Calculated properties

crystal, case, theory, remark, ²H QCC (C_Q) [MHz], quadrupolar asymmetry parameter ηQ
amorphous phase of InGaZnO₄ (270 K/ps quench), "H atom (of a hydroxyl; nearest O at 1.006 and 1.55 Å; its O has Zn at 1.99 Å (which has 4 O), In at 2.17 Å (6 O), In at 2.45 Å (6 O)) at interstitial H (charge -1; as a hydroxyl; nearest metals Ga at 2.5 Å, Zn at 2.6 Å, Zn at 2.7 Å, In at 2.7 Å and Zn at 2.8 Å)", HSE06 on r2SCAN geometries, "such values missed their lab check, which had only other elements; a learned potential made the glass; it may ionize in a larger cell; metals trap two of the electrons, and in HSE06 such forms are almost never as stable as charge +1; includes a lasting rearrangement of the glass", 0.176, 0.03